Computed values

Crystal  Symmetry  Functional  Remark  E_form [eV per atom]
WMoN2  P-6m2  PBE  doubtful: it includes the strain energy of another functional's geometry  -0.21